First-principles data

monoclinic Ba6Zn2N in #14 by r2SCAN => EFG Vzz (N) -0.64 ×10²¹ V/m², quadrupole asymmetry parameter for nitrogen 0.16, magnitude of e²qQ/h at the N site 0.318 MHz, highest-frequency N NQR line 0.251 MHz
monoclinic Mn2CrS6 in #12 by r²SCAN+rVV10 => EFG Vzz (Mn) 0.12 ×10²¹ V/m², quadrupole asymmetry parameter for manganese 0.43, magnitude of e²qQ/h at the Mn site 0.942 MHz, highest-frequency Mn NQR line 0.273 MHz, EFG Vzz (Cr) -0.40 ×10²¹ V/m², quadrupole asymmetry parameter for chromium 0.67
trigonal Na5Cr(PO4)2F2 in #147 by r²SCAN+U => EFG Vzz (Cr) 2.39 ×10²¹ V/m², quadrupole asymmetry parameter for chromium 0.75, magnitude of e²qQ/h at the Cr site 8.68 MHz, highest-frequency Cr NQR line 4.73 MHz, EFG Vzz (P) -2.51 ×10²¹ V/m², quadrupole asymmetry parameter for phosphorus 0.97
rhombohedral SrHf4S8 in #166 by r2SCAN => EFG Vzz (Sr) -3.92 ×10²¹ V/m², quadrupole asymmetry parameter for strontium 0.00, magnitude of e²qQ/h at the Sr site 28.9 MHz, highest-frequency Sr NQR line 4.82 MHz
SrRhPdSnSb in P4/nmm by r2SCAN => EFG Vzz (Sb) 0.62 ×10²¹ V/m², quadrupole asymmetry parameter for antimony 0.00, magnitude of e²qQ/h at the Sb site 8.17 MHz, highest-frequency Sb NQR line 2.45 MHz
Cu3SnF8 in C222 by r²SCAN+U => EFG Vzz (Sn) -3.92 ×10²¹ V/m², quadrupole asymmetry parameter for tin 0.76
orthorhombic ZrPdGa2 in #63 by r2SCAN => EFG Vzz (Zr) -0.85 ×10²¹ V/m², quadrupole asymmetry parameter for zirconium 0.57, magnitude of e²qQ/h at the Zr site 3.64 MHz, highest-frequency Zr NQR line 1.03 MHz, EFG Vzz (Pd) 4.83 ×10²¹ V/m², quadrupole asymmetry parameter for palladium 0.23
tetragonal ThCuPO in #129 by r2SCAN => EFG Vzz (Th) 10.4 ×10²¹ V/m², quadrupole asymmetry parameter for thorium 0.00, magnitude of e²qQ/h at the Th site 784 MHz, highest-frequency Th NQR line 235 MHz, EFG Vzz (Cu) 0.24 ×10²¹ V/m², quadrupole asymmetry parameter for copper 0.00
monoclinic CsAuTe3 in #15 by r²SCAN+rVV10 => EFG Vzz (Cs) -2.79 ×10²¹ V/m², quadrupole asymmetry parameter for cesium 0.82, magnitude of e²qQ/h at the Cs site 0.231 MHz, highest-frequency Cs NQR line 0.046 MHz
tetragonal Y2Pd2Sn in #127 by r2SCAN => EFG Vzz (Y) 5.24 ×10²¹ V/m², quadrupole asymmetry parameter for yttrium 0.28, EFG Vzz (Pd) 13.1 ×10²¹ V/m², quadrupole asymmetry parameter for palladium 0.06, magnitude of e²qQ/h at the Pd site 208 MHz, highest-frequency Pd NQR line 62.5 MHz
InAtBr2 in C2/m by r²SCAN+rVV10 => EFG Vzz (In) 1.68 ×10²¹ V/m², quadrupole asymmetry parameter for indium 0.01, magnitude of e²qQ/h at the In site 31.3 MHz, highest-frequency In NQR line 5.22 MHz, EFG Vzz (At) -109 ×10²¹ V/m², quadrupole asymmetry parameter for astatine 0.24
rhombohedral K4U3TiS8 in #166 by r²SCAN+rVV10 => EFG Vzz (Ti) 2.53 ×10²¹ V/m², quadrupole asymmetry parameter for titanium 0.00, magnitude of e²qQ/h at the Ti site 15.1 MHz, highest-frequency Ti NQR line 3.24 MHz